Computed values

When AlTi2Zn (No. 123) is calculated with anisotropic Eliashberg theory in r2SCAN, the anisotropic Migdal–Eliashberg critical temperature T_c calculated with r²SCAN is 0.7 K.

We ran anisotropic Eliashberg theory in r2SCAN on Hg2Nb4O5 (No. 123) and found that its anisotropic Migdal–Eliashberg critical temperature T_c calculated with r²SCAN is 2.9 K.

We ran anisotropic Eliashberg theory in r2SCAN on ZrTiTc2 (Fm-3m) and found that its anisotropic Migdal–Eliashberg critical temperature T_c calculated with r²SCAN is 1.0 K.

When NaPtH3 (Pm-3m) is calculated with anisotropic Eliashberg theory in r2SCAN, the anisotropic Migdal–Eliashberg critical temperature T_c calculated with r²SCAN is 0.0 K.

When KNb4O6 (No. 123) is calculated with anisotropic Eliashberg theory in r2SCAN, the anisotropic Migdal–Eliashberg critical temperature T_c calculated with r²SCAN is 5.9 K.

We ran anisotropic Eliashberg theory in r2SCAN on CuNTi2 (No. 194) and found that its anisotropic Migdal–Eliashberg critical temperature T_c calculated with r²SCAN is 0.4 K.

We ran anisotropic Eliashberg theory in r2SCAN on ScZnAl2 (P4/mmm) and found that its anisotropic Migdal–Eliashberg critical temperature T_c calculated with r²SCAN is 0.0 K.

When H3PdSc (No. 63) is calculated with anisotropic Eliashberg theory in r2SCAN, the anisotropic Migdal–Eliashberg critical temperature T_c calculated with r²SCAN is 10.2 K.

When Li5Tl2 (R-3m) is calculated with anisotropic Eliashberg theory in r2SCAN, the anisotropic Migdal–Eliashberg critical temperature T_c calculated with r²SCAN is 1.3 K.

We ran anisotropic Eliashberg theory in r2SCAN on BeCu3P2 (No. 115) and found that its anisotropic Migdal–Eliashberg critical temperature T_c calculated with r²SCAN is 0.4 K.

When Mg2IrH6 (Fm-3m) is calculated with anisotropic Eliashberg theory in r2SCAN, the anisotropic Migdal–Eliashberg critical temperature T_c calculated with r²SCAN is 110.9 K.

When C5ErNb4 (No. 87) is calculated with anisotropic Eliashberg theory in r2SCAN, the anisotropic Migdal–Eliashberg critical temperature T_c calculated with r²SCAN is 12.6 K.